According to ωB97X-D3(BJ), the gas-phase ligand exchange NiCp(NO) + AlCl3 → NiCl(NO) + AlCpCl2 has a R_Al–Cl (reacting bond in reactant 2) of 2.07 Å, a Mayer bond index for the Al-Cl bond that reacts in the second reactant of 1.27 and a charge on the aluminum centre in the second reactant by Hirshfeld partitioning of 0.54 e.
According to ωB97X-D3(BJ), the complex of WO$_{2}$(C$_{2}$H$_{5}$)Cl with Al(C$_{2}$H$_{5}$)$_{2}$Cl formed when WO$_{2}$Cl$_{2}$ and Al(C$_{2}$H$_{5}$)$_{3}$ exchange ligands in the gas phase (multiplicity = 1) has a distance between the Al and Cl atoms that become bonded in the reaction of 2.29 Å and an aluminum-chlorine bond order from Mayer analysis for the bond that the reaction forms of 0.63.
At the ωB97X-D3(BJ) level, the product complex of the gas-phase ligand exchange ZrCl$_{4}$ + Al(N(CH$_{3}$)$_{2}$)3 → Zr(N(CH$_{3}$)$_{2}$)Cl$_{3}$ + Al(N(CH$_{3}$)$_{2}$)2Cl (multiplicity = 1) shows a distance between the Al and Cl atoms that become bonded in the reaction of 2.13 Å and an aluminum-chlorine bond order from Mayer analysis for the bond that the reaction forms of 1.16.
According to ωB97X-D3(BJ), the product complex of the gas-phase ligand exchange RuHCl3 + AlH3 → RuH2Cl2 + AlH2Cl (singlet) has a distance between the Al and Cl atoms that become bonded in the reaction of 2.10 Å and an aluminum-chlorine bond order from Mayer analysis for the bond that the reaction forms of 1.17.